First-principles data

According to DFT-r2SCAN, orthorhombic Pd₃InSb₂ (space group Cmcm, no. 63) has a Pd 4d contribution to N(E_F) in states per eV per Pd atom of 0.27, an In 5s contribution to N(E_F) in states per eV per In atom of 0.090, an In 5p contribution to N(E_F) in states per eV per In atom of 0.30, a Sb 5s contribution to N(E_F) in states per eV per Sb atom of 0.059 and a Sb 5p contribution to N(E_F) in states per eV per Sb atom of 0.44.

According to DFT-r2SCAN, rhombohedral Sr₂Pd₂Au₁₅ (space group R3̄m, no. 166) has a Sr 4d contribution to N(E_F) in states per eV per Sr atom of 0.27, a Pd 4d contribution to N(E_F) in states per eV per Pd atom of 0.28 and an Au 5d contribution to N(E_F) in states per eV per Au atom of 0.087.

According to DFT-r2SCAN, orthorhombic Sc₆IrPt₅ (space group Cmmm, no. 65) has a Sc 3d contribution to N(E_F) in states per eV per Sc atom of 0.43, an Ir 5d contribution to N(E_F) in states per eV per Ir atom of 0.43 and a Pt 5d contribution to N(E_F) in states per eV per Pt atom of 0.26.

According to DFT-r2SCAN, cubic ScMgNiIr (space group F4̄3m, no. 216) has a Sc 3d contribution to N(E_F) in states per eV per Sc atom of 0.31, a Ni 3d contribution to N(E_F) in states per eV per Ni atom of 0.22 and an Ir 5d contribution to N(E_F) in states per eV per Ir atom of 0.18.

At the DFT-r2SCAN level, V4ZnC2As (space group P-6m2) shows a V 3d contribution to N(E_F) in states per eV per V atom of 0.90, a Zn 3d contribution to N(E_F) in states per eV per Zn atom of 0.018, a C 2p contribution to N(E_F) in states per eV per C atom of 0.041, an As 4s contribution to N(E_F) in states per eV per As atom of 0.011 and an As 4p contribution to N(E_F) in states per eV per As atom of 0.089.

At the DFT-r2SCAN level, hexagonal Hf₉W₄Se (space group P6₃/mmc, no. 194) shows a Hf 5d contribution to N(E_F) in states per eV per Hf atom of 0.74, a W 5d contribution to N(E_F) in states per eV per W atom of 0.53 and a Se 4p contribution to N(E_F) in states per eV per Se atom of 0.050.

At the DFT-r2SCAN level, monoclinic K₄AmNb₅O₁₅ (space group C2/m, no. 12) shows an Am 6d contribution to N(E_F) in states per eV per Am atom of 0.018, an Am 5f contribution to N(E_F) in states per eV per Am atom of 0.99, a Nb 4d contribution to N(E_F) in states per eV per Nb atom of 0.65 and an O 2p contribution to N(E_F) in states per eV per O atom of 0.021.

At the DFT-r2SCAN level, CaLaGaGe (space group Amm2) shows a Ca 3d contribution to N(E_F) in states per eV per Ca atom of 0.30, a La 5d contribution to N(E_F) in states per eV per La atom of 0.66, a La 4f contribution to N(E_F) in states per eV per La atom of 0.045, a Ga 4s contribution to N(E_F) in states per eV per Ga atom of 0.008, a Ga 4p contribution to N(E_F) in states per eV per Ga atom of 0.31 and a Ge 4s contribution to N(E_F) in states per eV per Ge atom of 0.009.

At the r2SCAN+rVV10 level, Ba2Ag4SnBi3 (space group P-4m2) shows a Ba 5d contribution to N(E_F) in states per eV per Ba atom of 0.26, an Ag 4d contribution to N(E_F) in states per eV per Ag atom of 0.081, a Sn 5s contribution to N(E_F) in states per eV per Sn atom of 0.032, a Sn 5p contribution to N(E_F) in states per eV per Sn atom of 0.52, a Bi 6s contribution to N(E_F) in states per eV per Bi atom of 0.014 and a Bi 6p contribution to N(E_F) in states per eV per Bi atom of 0.53.

According to DFT-r2SCAN, tetragonal Ca₂Pd₃AgSb₄ (space group P4̄m2, no. 115) has a Ca 3d contribution to N(E_F) in states per eV per Ca atom of 0.17, a Pd 4d contribution to N(E_F) in states per eV per Pd atom of 0.23, an Ag 4d contribution to N(E_F) in states per eV per Ag atom of 0.075, a Sb 5s contribution to N(E_F) in states per eV per Sb atom of 0.037 and a Sb 5p contribution to N(E_F) in states per eV per Sb atom of 0.39.

According to DFT-r2SCAN, Cr5Se8 (space group C2/m) has a Cr 3d contribution to N(E_F) in states per eV per Cr atom of 0.25 and a Se 4p contribution to N(E_F) in states per eV per Se atom of 0.29.

According to DFT-r2SCAN, BaRhPuS3 (space group Cmcm) has a Ba 5d contribution to N(E_F) in states per eV per Ba atom of 0.067, a Rh 4d contribution to N(E_F) in states per eV per Rh atom of 0.65, a Pu 6d contribution to N(E_F) in states per eV per Pu atom of 0.10, a Pu 5f contribution to N(E_F) in states per eV per Pu atom of 0.29 and a S 3p contribution to N(E_F) in states per eV per S atom of 0.13.

At the DFT-r2SCAN level, monoclinic U₃Ni₂P₄ (space group C2/m, no. 12) shows a U 6d contribution to N(E_F) in states per eV per U atom of 0.25, a U 5f contribution to N(E_F) in states per eV per U atom of 1.20, a Ni 3d contribution to N(E_F) in states per eV per Ni atom of 0.65 and a P 3p contribution to N(E_F) in states per eV per P atom of 0.19.

At the DFT-r2SCAN level, cubic ScMgIrCu (space group F4̄3m, no. 216) shows a Sc 3d contribution to N(E_F) in states per eV per Sc atom of 0.83, an Ir 5d contribution to N(E_F) in states per eV per Ir atom of 0.26 and a Cu 3d contribution to N(E_F) in states per eV per Cu atom of 0.074.

According to DFT-r2SCAN, monoclinic Mn₃Ga₄ (space group C2/m, no. 12) has a Mn 3d contribution to N(E_F) in states per eV per Mn atom of 0.54, a Ga 4s contribution to N(E_F) in states per eV per Ga atom of 0.032 and a Ga 4p contribution to N(E_F) in states per eV per Ga atom of 0.24.

At the DFT-r2SCAN level, cubic Laves phase LuAl2 (space group Fd-3m) shows a Lu 5d contribution to N(E_F) in states per eV per Lu atom of 0.95, a Lu 4f contribution to N(E_F) in states per eV per Lu atom of 0.003 and an Al 3p contribution to N(E_F) in states per eV per Al atom of 0.28.

According to DFT-r2SCAN, tetragonal Mg₃₀ZnAlO₃₂ (space group P4/mmm, no. 123) has a Zn 3d contribution to N(E_F) in states per eV per Zn atom of 0.005, an Al 3p contribution to N(E_F) in states per eV per Al atom of 0.045 and an O 2p contribution to N(E_F) in states per eV per O atom of 0.030.

According to DFT-r2SCAN, hexagonal HfNi₅ (space group P6/mmm, no. 191) has a Hf 5d contribution to N(E_F) in states per eV per Hf atom of 0.48 and a Ni 3d contribution to N(E_F) in states per eV per Ni atom of 0.73.

According to DFT-r2SCAN, Sc3ZrCo8 (space group R3m) has a Sc 3d contribution to N(E_F) in states per eV per Sc atom of 0.46, a Zr 4d contribution to N(E_F) in states per eV per Zr atom of 0.68 and a Co 3d contribution to N(E_F) in states per eV per Co atom of 0.96.

At the DFT-r2SCAN level, monoclinic Zr₂Cr₃Si₄ (space group P2₁/c, no. 14) shows a Zr 4d contribution to N(E_F) in states per eV per Zr atom of 0.38, a Cr 3d contribution to N(E_F) in states per eV per Cr atom of 0.56 and a Si 3p contribution to N(E_F) in states per eV per Si atom of 0.080.

According to DFT-r2SCAN, tetragonal Sc₂TaGe₂ (space group P4/mbm, no. 127) has a Sc 3d contribution to N(E_F) in states per eV per Sc atom of 0.37, a Ta 5d contribution to N(E_F) in states per eV per Ta atom of 0.68, a Ge 4s contribution to N(E_F) in states per eV per Ge atom of 0.003 and a Ge 4p contribution to N(E_F) in states per eV per Ge atom of 0.10.

At the DFT-r2SCAN level, tetragonal Zr₂Si (space group I4/mcm, no. 140) shows a Zr 4d contribution to N(E_F) in states per eV per Zr atom of 0.54 and a Si 3p contribution to N(E_F) in states per eV per Si atom of 0.093.

At the DFT-r2SCAN level, cubic LaPtSi (space group P2₁3, no. 198) shows a La 5d contribution to N(E_F) in states per eV per La atom of 0.64, a La 4f contribution to N(E_F) in states per eV per La atom of 0.071, a Pt 5d contribution to N(E_F) in states per eV per Pt atom of 0.20 and a Si 3p contribution to N(E_F) in states per eV per Si atom of 0.32.

According to DFT-r2SCAN, Mg4Sc3Si8O24 (space group P2) has a Sc 3d contribution to N(E_F) in states per eV per Sc atom of 2.09, a Si 3p contribution to N(E_F) in states per eV per Si atom of 0.012 and an O 2p contribution to N(E_F) in states per eV per O atom of 0.018.

At the r2SCAN+U level, CuFe2(PO4)3 (space group C2/c) shows a Cu 3d contribution to N(E_F) in states per eV per Cu atom of 0.12, a Fe 3d contribution to N(E_F) in states per eV per Fe atom of 0.16, a P 3p contribution to N(E_F) in states per eV per P atom of 0.006 and an O 2p contribution to N(E_F) in states per eV per O atom of 0.34.

At the DFT-r2SCAN level, Hf2V3W (space group R-3m) shows a Hf 5d contribution to N(E_F) in states per eV per Hf atom of 1.30, a V 3d contribution to N(E_F) in states per eV per V atom of 1.52 and a W 5d contribution to N(E_F) in states per eV per W atom of 0.36.

At the DFT-r2SCAN level, orthorhombic Ba₁₂Au₅In (space group Immm, no. 71) shows a Ba 5d contribution to N(E_F) in states per eV per Ba atom of 0.78, an Au 5d contribution to N(E_F) in states per eV per Au atom of 0.037, an In 5s contribution to N(E_F) in states per eV per In atom of 0.012 and an In 5p contribution to N(E_F) in states per eV per In atom of 0.78.

At the DFT-r2SCAN level, cubic MnPd₂Cu (space group Fm3̄m, no. 225) shows a Mn 3d contribution to N(E_F) in states per eV per Mn atom of 0.17, a Pd 4d contribution to N(E_F) in states per eV per Pd atom of 0.069 and a Cu 3d contribution to N(E_F) in states per eV per Cu atom of 0.078.

According to DFT-r2SCAN, tetragonal TiVIn₂ (space group P4/mmm, no. 123) has a Ti 3d contribution to N(E_F) in states per eV per Ti atom of 1.00, a V 3d contribution to N(E_F) in states per eV per V atom of 0.94, an In 5s contribution to N(E_F) in states per eV per In atom of 0.012 and an In 5p contribution to N(E_F) in states per eV per In atom of 0.17.

At the DFT-r2SCAN level, V2W3Cr4 (space group P-3m1) shows a V 3d contribution to N(E_F) in states per eV per V atom of 0.50, a W 5d contribution to N(E_F) in states per eV per W atom of 0.29 and a Cr 3d contribution to N(E_F) in states per eV per Cr atom of 0.42.

At the DFT-r2SCAN level, hexagonal DyMnGa (space group P6̄2m, no. 189) shows a Dy 5d contribution to N(E_F) in states per eV per Dy atom of 0.46, a Mn 3d contribution to N(E_F) in states per eV per Mn atom of 0.42, a Ga 4s contribution to N(E_F) in states per eV per Ga atom of 0.009 and a Ga 4p contribution to N(E_F) in states per eV per Ga atom of 0.24.

At the DFT-r2SCAN level, HfTa5Nb6 (space group Immm) shows a Hf 5d contribution to N(E_F) in states per eV per Hf atom of 1.18, a Ta 5d contribution to N(E_F) in states per eV per Ta atom of 1.10 and a Nb 4d contribution to N(E_F) in states per eV per Nb atom of 1.25.